RPBE at r2SCAN's lattice predicts that N on O's site next to Sc on Mg's site in MgO in Fm-3m (charge 0, C4v symmetry) has a bond length r(N–Sc) in the defect centre of 1.998 angstrom. RPBE on rescaled r2SCAN geometries gives (100) cleavage through a layer of substitutional Cd on Mo sites in cubic Mo in Im3̄m (2.52 Cd atoms/nm² (1 per 4 primitive surface cells), charge-neutral supercell, cleaved between atomic layers 1.58 Å apart) (remark: the same calculation in r2SCAN missed its lab check; may be of another magnetic state) a change in relaxed work of separation per Cd atom (bulk-to-surface segregation energy, negative if embrittling) of -3.09 eV and a change in relaxed work of separation ΔW_sep/W_sep,0 relative to the pure crystal of -20.6 %. PBEsol on r2SCAN+rVV10 geometries gives a free-standing (100) film of 6 cation layers cut from antipolar orthorhombic (Pbca) ZrO2 (indexed on a 10.1 × 5.3 × 5.1 Å cell, bare) (remark: not checked against measurements; it may have no barrier to the lower form; only metastable) a surface energy per unit area (mean of both faces) of 1.73 J/m^2, a ΔE_tot w.r.t. the bulk P21/c phase of 521.5 meV per cation and a vacuum-level difference ΔE_vac between the two sides (absolute value) of 0.00 eV. r2SCAN ΔSCF on r2SCAN+rVV10 geometries gives an N atom (in C4H12NSi; bonded to 2 C and Si) of the adsorbed product of the step SiH2(NEt2)2 → SiH2(NEt2)* + NEt2* on clean Ge(100)-p(2×2) with buckled dimers (areal coverage of 0.78 per square nanometer) (remark: its lab check passed, but had no case like this; the product may have lower forms) a N 1s core-level binding energy (CLBE, from the surface's pre-adsorption vacuum level, aligned to one measured peak) of 402.81 eV. BEEF-vdW on rev-vdW-DF2 geometries predicts that an ordered monolayer of the alkene C8H7F9 (Si-H* + R-CH=CH2 → Si-CH2CH2R*, R = 1H,1H,2H,2H-perfluorohexyl) on (111)-oriented silicon passivated with one hydrogen atom on each topmost atom (2.61 molecules/nm², 1 per cell) (remark: this kind of calculation missed its lab check; such changes were mostly too negative) has a change in work function after coating, taken as the vacuum-level step with band bending neglected of 0.01 eV. HSE06 ΔSCF on r2SCAN geometries gives an O atom (neighbours Zn at 1.93 Å (which has 4 O), In at 2.11 Å (6 O), In at 2.15 Å (5 O), In at 2.53 Å (4 O); 3.1 Å from the defect) at an O vacancy (charge 0; the missing O was bonded to 4 In; nearest metals In at 1.8 Å, In at 2.1 Å, In at 2.2 Å, In at 2.8 Å and In at 3.5 Å) in amorphous In-Ga-Zn-O (In:Ga:Zn = 4:1:1) (remark: not checked against measurements; a learned potential made the glass; includes a lasting rearrangement of the glass) a ΔBE(O 1s) relative to the O mean in the defect-free film of -0.08 eV. PBEsol gives Na/Ta co-doped SrTiO₃ perovskite (2 Na replacing Sr and 2 Ta replacing Ti per 8 f.u.) (single SQS, zero stress, space group Cm, pseudocubic a ≤ b ≤ c) (remark: the same calculation in r2SCAN+rVV10 missed its lab check; the cell is polar, so this may be a frozen ferroelectric's response; omits the quantum motion that keeps real SrTiO3 non-polar) a soft-mode frequency ω_s in the a direction of 127 cm⁻¹, a wavenumber of the soft transverse optical phonon polarised along b of 137 cm⁻¹, a soft-mode frequency (E ∥ c) of 137 cm⁻¹, a soft-mode share of the a-axis lattice permittivity of 0.13, a fraction of the b-axis ionic permittivity due to the soft mode of 0.11 and a soft-mode share of the c-axis lattice permittivity of 0.11. r2SCAN predicts that an O atom (bonded to 1 Ga and 3 Zn at 1.87 to 2.15 Å) (the higher in coupling of 2 such) in amorphous Ga-Zn-O with Ga:Zn = 1:2 (melt-quench model no. 5, without defects) (remark: such values missed their lab check; a learned potential made the glass) has a ¹⁷O quadrupole coupling constant (C_Q) of 2.27 MHz and an electric-field-gradient (EFG) asymmetry η of 0.60. PBEsol gives diffusion of the pair of substitutional Ag and a vacancy on Si sites along the (112)[1-10] symmetric tilt grain boundary in C11b WSi2 (remark: not checked against measurements) a defect segregation energy, E_seg, from the WSi₂ bulk to the boundary (negative for attraction) of -2.56 eV. r2SCAN+rVV10 gives the band of the umbrella of CH3 bonded to C (mixed with the wag of CH2 bonded to C and O; 2 modes per cell) at the reacting site after the step O-H* + SiMe3(OEt) → O-SiMe2(OEt)* + CH4 on α-cristobalite SiO₂(101) surface with 4.9 single silanol groups per nm² (cell area 1.6 nm²) (remark: such values missed their lab check in r2SCAN+rVV10; the product may have lower forms) a lowest harmonic frequency in the band of 1386 cm⁻¹ and a highest harmonic frequency in the band of 1406 cm⁻¹. transition-state theory on ωB97M-V//r2SCAN+rVV10 gives the ligand transfer F* + BCl3 → Cl* + BFCl2, which hands Cl to a top Hf atom (originally bonded to 6 F; already with 2 Cl in place of as many F) on HfF₄(100) (1.52 nm² surface cell) (remark: r2SCAN+rVV10 missed its lab check on barriers; other bonds change too) a log10 of the rate per vacant site in s⁻¹ for barrier crossing from the gas phase, 1 Torr and 150 °C of -1.8, a log10 of the rate per vacant site in s⁻¹ for barrier crossing from the gas phase, 1 Torr and 250 °C of -1.2, a log10 of the rate per vacant site in s⁻¹ for barrier crossing from the gas phase, 1 Torr and 350 °C of -0.9, a lg(k/s⁻¹) at 150 °C, reactant already adsorbed of 5.6, a lg(k/s⁻¹) at 250 °C, reactant already adsorbed of 6.7 and a lg(k/s⁻¹) at 350 °C, reactant already adsorbed of 7.4. r2SCAN+rVV10 predicts that monoclinic (P21/c) ZrO2 with Sc on 3.12% of the cation sites and H on 1.56% of the anion sites (stress-free, one quasi-random Zr31ScO63H cell) (remark: not checked against measurements) has a short lattice constant of the pseudocubic cell of 5.133 angstrom, an intermediate pseudo-cubic cell parameter of 5.220 angstrom and a long-axis lattice parameter of the pseudocubic cell of 5.298 angstrom. transition-state theory with Eckart tunneling on PW6B95-D3(BJ)//ωB97X-D3(BJ) gives the bimolecular gas-phase exchange MoO₂Br₂ + Ga(CH₃)₃ → MoO₂(CH₃)Br + Ga(CH₃)₂Br (remark: not checked against measurements; overstated, as the saddle lies below the reactants) a log10 of the high-pressure-limit rate constant (cm³ molecule⁻¹ s⁻¹) at 100 °C of -15.6, a log10 of the high-pressure-limit rate constant (cm³ molecule⁻¹ s⁻¹) at 200 °C of -15.5, a log10 of the high-pressure-limit rate constant (cm³ molecule⁻¹ s⁻¹) at 300 °C of -15.5 and a log10 of the high-pressure-limit rate constant (cm³ molecule⁻¹ s⁻¹) at 400 °C of -15.4. HSE06 gives the (Zn_Al + Si_Al) complex in wurtzite AlN (ground-state configuration in each charge state) (remark: not checked against measurements) a ΔE^f (q = 0, hydrostatic, ΔV/V_0 = -1.5%) of 4 meV, a ΔE^f (q = 0, hydrostatic, ΔV/V_0 = +1.5%) of -5 meV, a change in defect formation energy at -2% biaxial strain in the (001) plane for charge state 0 of -20 meV, a change in defect formation energy at +2% biaxial strain in the (001) plane for charge state 0 of 5 meV, a strain-induced shift in formation energy for the lowest-energy defect orientation, uniaxial stress along [100], -1% strain, q = 0 of -7 meV and a strain-induced shift in formation energy for the lowest-energy defect orientation, uniaxial stress along [100], +1% strain, q = 0 of -6 meV. optB88-vdW//rev-vdW-DF2 predicts that the surface reaction H₂O* → OH* + H* over Rh(111) at a Me-amd coverage of 2.5 per nm² (1.57 nm² cell, Me-amd: N,N'-dimethylacetamidinate) (remark: the same calculation in rev-vdW-DF2 missed its lab check on clean surfaces' barriers) has an activation energy from the adsorbed reactant of 0.92 eV and a reverse activation barrier from the separately adsorbed products of 0.86 eV. r2SCAN+rVV10 with HSE06 band edges predicts that Rh on Mg's site in MgZnSe2 in P-4m2 (an ordered alloy, in the growth that favours it most, with chemical potentials relative to the elements of -0.05 eV for Rh and -2.11 eV for Mg) (remark: not checked against measurements) has an E_f(q = +2, E_F = E_VBM) of 0.61 eV, an E_f(q = +1, E_F = E_VBM) of 0.91 eV, an E_f(q = 0, E_F = E_VBM) of 1.71 eV, an E_f(q = -1, E_F = E_VBM) of 4.03 eV, an E_f(q = -2, E_F = E_VBM) of 7.25 eV and an E_form (E_F at midgap) of 1.71 eV.